Q: What does transition-state theory on ωB97M-V//r2SCAN+rVV10 give for the reaction [CH3O3S]* + HfCp(NMe2)3 → NMe2* + [CH3O3S]Hf(C5H5)(NMe2)2 (HfCp(NMe2)3 = (cyclopentadienyl)tris(dimethylamido)hafnium) at a full inhibitor layer of methanesulfonic acid (bound by MeSO3H + OH* → CH3SO3* + H2O; 3.4 per nm²) on amorphous SiO2 with 4.1 OH per nm² (1.45 nm² cell, gas at 10 Pa) (remark: not checked against measurements; one patch of a glass that a learned potential made; the slab has a lower form; with estimated vibrations)?
A: The common logarithm of k_des in s⁻¹ for the volatile product at 250 °C is 12.5.